When BaPt<sub>3</sub>P (P4mm, tetragonal) is calculated with OFR2, the mean atomic volume is 19.1 A^3/atom.

When SrZnAsF (P4/nmm, tetragonal) (lattice fixed to that of BaZnAsF) is calculated with DFT-PBEsol, the ⟨d<sub>NN</sub>⟩ is 2.565 Å and the avg. NN distance at the Sr site (4 neighbors) is 2.528 Å.

When Hf<sub>3</sub>TiCN<sub>3</sub> (Pmmm, orthorhombic) is calculated with DFT-r2SCAN, the density ρ is 11.63 g/cm3, the ⟨d<sub>NN</sub>⟩ is 2.234 Å, the lattice parameter a is 3.185 Å, the b is 4.498 Å, the cell parameter along the c axis is 6.353 Å and the avg. NN distance at the Ti site (6 neighbors) is 2.231 Å.

When MoPt2Ni (P4/mmm) is calculated with SOGGA, the formation enthalpy is -0.10 eV atom⁻¹.

We ran DFT-r2SCAN on cristobalite-like BPO<sub>4</sub> (at 8 gigapascals) and found that its lattice parameter a is 4.121 Å, its cell parameter along the c axis is 6.647 Å, its density ρ is 3.111 g/cm3, its ⟨d<sub>NN</sub>⟩ is 1.465 Å, its shortest O nearest-neighbour distance is 1.454 Å and its longest O–neighbour distance in the first coordination sphere is 1.522 Å. As measured, BPO4 (tetragonal, I-4) has a = 4.34, c = 6.65 Å (grown by chemical transport) and a density of 2.804 g/cm³ (X-ray density, grown by chemical transport).

When LuAgSSe (R-3m) (+1.5% biaxial strain in the (11-20) plane) is calculated with DFT-PBEsol (remark: without LO-TO splitting), the ω<sub>max</sub>(Γ) is 300 cm⁻¹.

We ran PET-OMat-S+D3(BJ) (machine-learned potential) on W2Mo2SeS7 (P1) and found that its modulus of rigidity (Hill average) is 36.02 GPa, its VRH Young's modulus is 89.32 GPa, its highest zone-center phonon frequency of the computed cell is 438.7 cm⁻¹, its alloy formation enthalpy from the Cm parent compounds WMoSe<sub>4</sub> and WMoS<sub>4</sub> is 0.473 meV per atom and its Poisson's ratio ν<sub>H</sub> in the Hill approximation is 0.240.

When CaMg<sub>2</sub>Se<sub>3</sub> (Immm, orthorhombic) is calculated with vdW-DF, the formation enthalpy is -1.62 eV atom⁻¹.